zinc-blende BAs, sodium interstitial defect, q = +1; PBEsol; interatomic separation r(Na-B) for the 4 B atoms closest to Na: 2.18 Å; Na–B bond-stretching stiffness for each of the 4 B atoms closest to Na: 6.0 eV/Å²; interatomic separation r(Na-As) for the 6 As atoms closest to Na: 2.49 Å; Na–As bond-stretching stiffness for each of the 6 As atoms closest to Na: 5.2 eV/Å²